Simulation summary

1. gas-phase protolysis TaCp(CO)4 + HCl → TaCl(CO)₄ + CpH: r2SCAN-D4//ωB97X-D3(BJ) (remark: the same calculation in ωB97M-V missed its lab check on transition metals' reaction enthalpies) heat of reaction ΔH at 298 K 79.7 kJ/mol
2. InAs, Mo atom occupying an In lattice site (MoIn), charge state +1, 2 unpaired electrons, free-carrier scattering neglected, defect concentration 1 × 10²⁰ cm⁻³: r2SCAN + T-matrix and Boltzmann transport (remark: this method missed its lab check on dopants that give free carriers; the defect's scattering is probably a little low; leaves out scattering by the defect's spin or reorientation; the host's gap nearly or wholly closes in this functional) average inverse phonon lifetime due to defects at 0.5 THz 0.034 ns⁻¹, average inverse phonon lifetime due to defects at 1 THz 1.5 ns⁻¹, average inverse phonon lifetime due to defects at 1.5 THz 18 ns⁻¹, average inverse phonon lifetime due to defects at 2 THz 57 ns⁻¹
3. cuprite Cu₂O, N atom occupying an O lattice site (NO), total magnetic moment 1 μB for q = 0 and 0 μB for q = -1: HISS (remark: such values missed their lab check) Franck–Condon relaxation energy in charge state 0 after a vertical transition from charge state -1 0.11 eV, Huang-Rhys parameter for charge state 0, from the relaxed geometry of charge state -1 8.7, effective vibrational quantum ħΩ at charge 0 along the generalized coordinate Q between charge states 0 and -1 9 meV, Franck–Condon relaxation energy in charge state -1 after a vertical transition from charge state 0 0.13 eV, Huang-Rhys parameter for charge state -1, from the relaxed geometry of charge state 0 10, effective vibrational quantum ħΩ at charge -1 along the generalized coordinate Q between charge states 0 and -1 10 meV
4. isolated Cu atom on Co(0001) precovered with 1/4 monolayer of Cl: RPBE (remark: the same calculation in r2SCAN+rVV10 missed its lab check on metal adatoms; a lower site may have been missed; the added element's arrangement is assumed; one such structure, met by chance) E_ads relative to the isolated atom, incorporated or surface-restructured configuration -2.379 eV
5. amorphous indium-gallium oxide (1:5 In:Ga), O atom (bonded to 3 Ga at 1.83 to 1.95 Å), pristine, quenched model 5: LAK on r2SCAN geometries (remark: such values missed their lab check; a learned potential made the glass) C_Q(¹⁷O) 4.54 MHz
6. bixbyite In₂O₃, Be atom occupying an In lattice site (BeIn), charge 0, spin 1/2, on the In site with 6 O at a mean 2.19 Å, about C1 symmetry, nucleus: In with 6 O at 2.13 to 2.28 Å, 4.75 Å from the atom with the most spin: DD-PBE0 on HSE06 geometries (remark: a lower, rearranged state exists) quadrupolar coupling constant CQ of ¹¹⁵In -87.7 MHz, N↑ − N↓ in the atom's Voronoi cell 0.001 electrons
7. Ni₂Al₃ (space group #164), V_Al–He complex, minimum-energy site among the crystallographically distinct Al positions: DFT-r2SCAN (remark: not checked against measurements; a lower form may have been missed; includes the vacancy's move to another kind of site) base-10 logarithm of the number of vacancies per host atom needed to bind half of the helium atoms at 100 °C -3.5, base-10 logarithm of the number of vacancies per host atom needed to bind half of the helium atoms at 400 °C -2.7, base-10 logarithm of the number of vacancies per host atom needed to bind half of the helium atoms at 800 °C -2.3
8. reaction Ir(MeCp)(cod)* → Ir(cyclo[C(CH2)CHCHCHCH])(cod)* + H* on Ir(111), cod: 1,5-cyclooctadiene: harmonic transition-state theory on RPBE//rev-vdW-DF2 (remark: an adsorbate's ring lies on the surface, and has nearly left its metal) log10 of the reverse rate constant in s⁻¹ at 300 °C, per site at unit coverages -3.7
9. the aqueous cleavage of the Ga-N bond of GaCl2(H2O)-NHGa(OH)2(H2O) (a cluster model of GaN) by H3PO4, 3 further explicit waters, etchant at 1 mol/L, a path on which the metal first binds the new group: ωB97M-V/C-PCM//B3LYP-D4 (remark: this method missed its lab check; the metal has fewer neighbors than in many solids, so may react far more easily than its film; the metal may hold too few waters; ωB97M-V's barriers on metals are below measured ones; forms with a further bridge, which can be much lower, were left out) ΔG‡(25 °C, largest rise from reactants or any earlier minimum) 49.6 kJ/mol, log10 of the Eyring rate constant per bond (s⁻¹) at 25 °C and 1 M etchant 4.1
10. the reaction CHC* → C2* + H* on Si/Ti-terminated Ti5Si3(0001): r2SCAN+rVV10//rev-vdW-DF2 (remark: not checked against measurements; run without spin, with rev-vdW-DF2's change with spin added; the program warned about an electronic state; an adsorbed atom has sunk below the surface) reaction energy E_rxn, non-interacting separate adsorbates -1.44 eV
11. hydroxylated β-Ga₂O₃(010) surface (5.8 terminal OH nm⁻², 5.8 bridging OH nm⁻²), reaction O-GaMe2* + H2O2 → O-GaMe(OMe)* + H2O (oxidant's insertion; following O-H* + GaMe3 → O-GaMe2* + CH4; the grafted Ga is bonded to one O and one OH of the surface), slab model with a 1.37 nm² lateral cell: ωB97M-V//r2SCAN+rVV10 (remark: not checked against measurements) transition-state energy relative to the adsorbed state 1.70 eV, ETS relative to separated reactants 0.70 eV, reverse barrier height with respect to the products in their adsorbed state 5.65 eV
12. Br-exchanged Ge(110):H (one H per top Ge atom) with 8.8 H per nm² converted to Br, periodic surface cell, 1.36 nm² in area: rev-vdW-DF2//r2SCAN+rVV10 (remark: a rebuilt layer, which a real surface needn't reach; r2SCAN+rVV10 missed its lab check on level shifts) ΔV_vac relative to the unmodified surface, referenced to the bulk-like potential in the slab interior 1.31 eV